Simulation summary

SnNb2O6(100)/WSe2(0001) heterostructure | r2SCAN+rVV10 with HSE06 band edges | valence offset (film less substrate) -0.553 eV | conduction offset (film less substrate) 0.512 eV
C solute in Cu at 700 K | r2SCAN meta-GGA | free energy of segregation to grain boundaries -0.730 eV | segregation energy at the deepest site -0.960 eV | volume added per dissolved atom 9.58 Å³
OsAs2(010)/Sb2TeSe2(0001) heterostructure | r2SCAN+rVV10 with HSE06 band edges | valence offset (film less substrate) -0.501 eV | conduction offset (film less substrate) 0.249 eV
junction between PbSnO3 and LaScO3 (substrate: PbSnO3(001)) | a dielectric-dependent hybrid with spin–orbit coupling (remark: this method failed a lab check: barrier for electrons) | electron barrier from the first layer into the second 2.48 eV
YZn(111)/SrS2(001) | r2SCAN+rVV10 | shortest distance across 2.42 Å | interface dipole -1.32 eV
P63/mmc BaAgP(10-10) on F-43m DyNiSb(100) | r2SCAN+rVV10 with HSE06 band edges (remark: 4f levels left out) | valence offset (film less substrate) 0.0395 eV | conduction offset (film less substrate) 0.343 eV
PrB6(111)/Ba3P2O8(0001) interface | r2SCAN+rVV10 with HSE06 band edges (remark: this method failed a lab check: a barrier's change between two metals on one substrate; 4f levels left out) | electron barrier 3.42 eV | hole barrier 3.64 eV
Pd(100)/AgLaOS(102) | r2SCAN+rVV10 (remark: this method failed a lab check: work of separation) | work of separation 1.92 J/m²
Ti2GaC(0001)/LaB6(111) | r2SCAN+rVV10 | work of separation 3.86 J/m² | shortest distance across 2.40 Å | contact potential 0.835 eV
Bi2Sn2O7(110)/MnS(100) heterostructure | r2SCAN+rVV10 with HSE06 band edges | valence offset (film less substrate) -2.03 eV | conduction offset (film less substrate) -1.33 eV
monolayer PtTe2 on TiN(100) | r2SCAN+rVV10 with HSE06 band edges (remark: this method failed a lab check: a barrier's change between two contacts, against spectra) | electron barrier 0.466 eV | hole barrier 0.185 eV
SrHg(100)/Sr4As2O(001) | r2SCAN+rVV10 | shortest distance across 2.78 Å | interface dipole 1.24 eV
tetragonal Ga2GeTe (I-42d, No. 122) | r2SCAN meta-GGA | volume 26.5 Å³/atom
interface between Pd(111) and Y2SiO5(001) | r2SCAN+rVV10 (remark: this method failed a lab check: a work of adhesion's change between two substrates) | work of separation 1.15 J/m² | work of adhesion (at most twice the metal's surface energy) 1.15 J/m² | contact angle 113 degrees
FeSe2(101)/rhombohedral BaTiO3(11-20) | r2SCAN+rVV10 | work of separation 0.843 J/m² | shortest distance across 1.94 Å | interface dipole 1.07 eV
Fm-3m ScN(100) on P63/mmc InGaO3(10-12) | r2SCAN+rVV10 with HSE06 band edges | valence offset (film less substrate) 2.05 eV | conduction offset (film less substrate) -0.325 eV